Computed values

r2SCAN+rVV10 predicts that a surface Mo atom (bonded to 10 Mo, and to C of the adsorbate; level with the adsorbate-free surface's top heavy atom) beside intact adsorbed imidazole on bare Mo(110) (coverage 0.89 per nm²) has a shortest Mo–Mo bond length of 2.68 Å, a longest Mo–Mo bond of 3.33 Å and a Mo(surface)-C(adsorbate) bond distance of 2.22 Å.